Calculated properties

Hf2PbC (hafnium lead carbide) in P63/mmc, no. 194 by DFT-r2SCAN → surface energy γ of the lowest-energy face in its most stable termination 0.61 J/m^2, work function of the most stable termination of the lowest-energy surface 4.79 eV
SrAlSiN3 in Cc, no. 9 by r²SCAN+rVV10 → mean atomic volume 12.2 Å3/atom
NbPtTe5 in Cmcm, no. 63 by r²SCAN+rVV10 → mean atomic volume 28.1 Å3/atom
Ra3Er2O5I2 in I4/mmm, no. 139 by DFT-r2SCAN → E_f -3.06 eV per atom
LuWN3 in R3c, no. 161 by DFT-r2SCAN → K0 179 GPa
alpha-NaFeO2-type potassium bismuth sulfide by DFT-r2SCAN → electronic contribution to the dielectric constant from r2SCAN 6.93
spinel nickel germanate, ion: Li, by: interstitial, directions: 1 by HSE06 (on a learned potential's structures, which DFT didn't relax again where its forces were small, with any size correction from that potential's own relaxations, and in HSE06's lattice) → HSE06 diffusion barrier for interstitial lithium along the most favourable path 0.28 eV
Y2WO6 in P2/c, Na on Y's site by the study of a defect in DD-RSH-CAM (with r²SCAN's lattice and size correction) → DD-RSH-CAM donor transition level below the conduction band minimum 3.89 eV, defect acceptor ionization energy EA − EV from DD-RSH-CAM 2.46 eV, min(ET − EV, EC − ET) for the deepest defect level in DD-RSH-CAM 2.46 eV
AgHf23N12 in Pmm2, no. 25 by DFT-PBEsol → mean atomic volume 15.1 Å3/atom
Sr8Hg7BeS16 in P-1, no. 2 by DFT-r2SCAN → mean atomic volume 30.6 Å3/atom
Lu2Te4O11 in C2/c by DFT-HSE06 → E_f -1.82 eV per atom
Ba4Cu in Cmce, no. 64 by r²SCAN+rVV10 → density 3.79 g/cm3, E_compound − E_competing phases 35 meV/atom, cohesive energy Ec 2.58 eV per atom, total DOS at the Fermi energy 0.81 per eV per atom